First-principles data

Compound & Case & Functional & Remark & Result \\
\hline
α-cristobalite SiO2(101) with 4.9 Si-H per nm² & etch step (*O)3SiH + HF(g) + HF(g) → (*O)2SiHF + *OH + HF(g) (HF breaking the Si-O back bond, with a second HF as the proton's relay), 1.63 nm² cell & HSE06-D3(BJ)//r2SCAN+rVV10 with a ωB97M-V cluster correction & not checked against measurements; a better way to the gas may need less & desorption energy E$_{des}$ of the volatile product 0.33 eV \\
Cl-covered Si(001)-2×1, strained by −1.5% in its plane & reaction SiH4(g) + Cl* → H* + SiH3Cl(g) (exchange with a surface group; the two bonds swap partners) at a surface Si atom, 2.29 nm² cell & r2SCAN+rVV10 & not checked against measurements; includes a rearrangement after desorption & desorption energy E$_{des}$ (gaseous product) -0.20 eV \\
otherwise clean Ge(001)-2×1, with its top layer of Si & reaction H* + H* → H2(g) (recombinative desorption) at neighbouring atoms of two dimers in one row (Si-H and Si-H), 2.56 nm² cell & r2SCAN+rVV10 & not checked against measurements; a bare dimer is flat rather than buckled in some state; a state with two lone dangling bonds may have a lower, spin-polarized form; includes a rearrangement after desorption & desorption energy E$_{des}$ (gaseous product) -0.08 eV \\
hydroxylated monoclinic-phase HfO$_2$($\bar{1}$11) with a terminal OH density of 2.3 nm⁻², a bridging OH density of 2.3 nm⁻² and 2.3 H$_2$O per nm² & etch step *Hf + *OH + HF(g) → *Hf-F + H2O(g) (HF turning OH into H2O), 1.31 nm^2 surface supercell & rev-vdW-DF2//r2SCAN+rVV10 & not checked against measurements; a better way to the gas may need less & desorption energy of the product molecule 1.01 eV \\